With vdW-DF-cx, we obtain for LiYAgP2 (Pmmm) (remark: without LO-TO splitting) a highest phonon wavenumber at q = 0 (without LO–TO splitting) of 457 cm-1. Calculations on InAl4BN6 (Cm) (under 3 GPa) with PET-MAD-S 1.6 (machine-learned potential) yield an atomic volume of 10.3 Å³/atom. With MACE-MPA-0 (machine-learned potential), we obtain for NaBaCePO6 (F-43m) a longitudinal wave velocity of the polycrystalline aggregate of 5.946 km s⁻¹, a polycrystalline transverse sound velocity of 2.852 km s⁻¹ and an elastic-constant Debye temperature TD of 406.4 K. With PET-OMat-S (machine-learned potential), we obtain for In3Ga3P4Sb2 (P3m1) a bulk modulus B0 of 52 GPa.